a-SiOC (9 at.% C, H-free, Si₄₂C₁₀O₆₄ supercell), one CO molecule
functional: rev-vdW-DF2 on r2SCAN+rVV10 geometries
remark: not checked against measurements; the glass is a bond-switching model; for the intact gas, which may also react with the glass
solution energy at the lowest site (from the free gas, negative if bound, median over 5 cells): -0.33 eV

low-density amorphous SiO₂ network, one HF molecule
functional: r2SCAN on r2SCAN+rVV10 geometries
remark: not checked against measurements; the glass is a bond-switching model
solution energy at the lowest site (from the free gas, negative if bound, median over 5 cells): -0.37 eV